Calculated properties

When InAlGa2S6 in Cm is calculated with HSE06 (remark: without LO-TO splitting), the highest Γ-point phonon frequency is 402 cm⁻¹.
When SnTiGe2Te2 in P4mm, #99 (uniaxial [001] strain of +1.2%) is calculated with LDA (remark: without LO-TO splitting), the highest Γ-point phonon frequency is 213 cm⁻¹.
We ran r2SCAN on Ga4Al3P3Sb4 in R3m (+2.25% shear strain between [0001] and [1-100]) (remark: without LO-TO splitting) and found that its highest Γ-point phonon frequency is 434 cm⁻¹.
We ran AM05 on LiSr2AgO4 in P4/mmm (-3% uniaxial strain along [001]) (remark: without LO-TO splitting) and found that its highest Γ-point phonon frequency is 564 cm⁻¹.
When YSc2In2N5 in C2/m, #12 is calculated with PET-OMAD-S (machine-learned potential) (remark: without LO-TO splitting), the highest Γ-point phonon frequency is 571 cm⁻¹.
We ran HISS on Mn2OsSi in F-43m (remark: not the ground state; without LO-TO splitting) and found that its highest Γ-point phonon frequency is 309 cm⁻¹.
We ran PBEsol on CaMg2H6 in P4/mmm, #123 (under biaxial strain of +2.4% in the (110) plane) (remark: without LO-TO splitting) and found that its highest Γ-point phonon frequency is 1595 cm⁻¹.
When V5Ni in Cmmm, #65 (pressurized to 4.5 GPa) is calculated with r2SCAN (remark: without LO-TO splitting), the highest Γ-point phonon frequency is 317 cm⁻¹.